Formula, System, Functional, Remark, Greatest height of the film's O beyond its outermost cations [Å]
ferroelectric orthorhombic (Pca2_1) Hf₀.₅Zr₀.₅O₂(111) sandwiched between short-circuited Rh(111) electrodes, "6 cation planes thick, ordered alloy, fcc Rh strained to fit the film, abrupt single-domain model, polarization counted from cubic fluorite, with 1/2 N added for each outermost cation at its top interface, polarized away from the top interface, at the interface that the polarization points away from", r2SCAN+rVV10, not checked against measurements, 1.22